Calculated properties

r²SCAN predicts that magnesium-doped Hf₀.₅Zr₀.₅O₂, antipolar orthorhombic phase (Pbca), 6.25% of cation sites doped, 3.12% of oxygen sites vacant as compensation (ε_xx = ε_yy = 0% referred to the polar phase's (111) plane, this phase's own lowest-energy orientation, one SQS realization, Hf₁₅Zr₁₅Mg₂O₆₂) (remark: not checked against measurements) has a calculated bandgap energy (counting any defect levels) of 4.25 eV. LDA predicts that TiO₂ (anatase, 16 f.u.) with Ti partially replaced by 1 Zn and 2 Sb (lowest-energy configuration found, zero stress, space group C2) (remark: not checked against measurements) has a calculated bandgap energy of 2.13 eV. HSE06 gives monoclinic (P21/c) HfO2 with Y on 12.5% of the cation sites and compensating vacancies on 3.12% of the O sites, with the dopants filling adjacent cation planes in turn, normal to the polar phase's b axis (stress-free, Hf28Y4O62 cell) (remark: not checked against measurements) a calculated bandgap energy (counting any defect levels) of 5.19 eV. DD-PBE0 on r2SCAN+rVV10 geometries gives perovskite BaZrO3 with 1 Zn for Zr and 2 Ta for Zr in 8 formula units (lowest arrangement found, stress-free, space group P4/mmm) (remark: not checked against measurements; its symmetry isn't settled) a calculated bandgap energy of 4.27 eV.